| Compound | Symmetry | Method | Net moment [μB/atom] |
|---|---|---|---|
| Ni2W(CN)8 | No. 140 | r2SCAN | 0.00 |
| MgZnAl2Sb2Te2 | Pmn21 | r2SCAN | 0.00 |
| KRh$_{2}$As$_{2}$ | I4/mmm | r2SCAN | 0.00 |
| Cd$_{2}$ZnSe$_{3}$ | Imm2 | r2SCAN+rVV10 | 0.00 |
| ThMg2Bi2 | P-3m1 | r2SCAN | 0.00 |
| ScVC$_{2}$ | R$\bar{3}$m | r2SCAN | 0.00 |
| Cs5SnAs2P | Pnma | r2SCAN+rVV10 | 0.00 |
| Ti$_{3}$Sn$_{11}$O$_{7}$ | P1 | r2SCAN | 0.00 |
| Na2In3Ge3 | P63cm | r2SCAN | 0.00 |
| perovskite barium zirconium sulfide | Pnma | r2SCAN+rVV10 | 0.00 |
| Bi$_{4}$Sc$_{2}$In$_{6}$Ga$_{4}$O$_{21}$ | Cm | r2SCAN | 0.00 |
| ScTa$_{3}$O$_{6}$ | P6$_{3}$/mcm | r2SCAN | 0.00 |
| Be6SiO8 | Pnma | r2SCAN | 0.00 |
| ordered W$_{0.25}$Mo$_{0.75}$Se$_{2}$ | P$\bar{6}$m2 | r2SCAN+rVV10 | 0.00 |
| InTaCl3 | R-3 | r2SCAN | 0.00 |
| Li$_{7}$V$_{2}$O$_{6}$F$_{3}$ | C2/m | r2SCAN+U | 0.00 |
| Cd$_{2}$ZnGa$_{3}$As$_{3}$S$_{3}$ | Pmm2 | HSE06 | 0.00 |
| ordered GaSb$_{0.75}$As$_{0.25}$ | P$\bar{4}$3m | r2SCAN+rVV10 | 0.00 |
| Hf$_{2}$RhIr | Cmcm | r2SCAN | 0.00 |
| HgAs4 | P212121 | r2SCAN | 0.00 |
| NaNiCr(PO4)2 | Cm | r2SCAN+U | 0.00 |
| Ga$_{2}$Al$_{2}$Hf$_{3}$Sn$_{2}$O$_{16}$ | C2/m | r2SCAN | 0.00 |
| TaCoZn2 | Fm-3m | r2SCAN | 0.00 |
| Au2CdP8 | P21/c | r2SCAN | 0.00 |